crystal & symmetry & functional & electric field gradient V$_{zz}$ at Sr [×10²¹ V/m²] & strontium electric field gradient (EFG) asymmetry parameter & size of the Sr NMR quadrupolar coupling C$_{Q}$ [MHz] & highest nuclear quadrupole resonance frequency of strontium [MHz] & electric field gradient V$_{zz}$ at Ge [×10²¹ V/m²] & germanium electric field gradient (EFG) asymmetry parameter \\
\hline
Rh$_{6}$SrGeSb$_{3}$ & P$\bar{6}$m2 & r2SCAN & -1.84 & 0.00 & 13.6 & 2.27 & -1.24 & 0.00 \\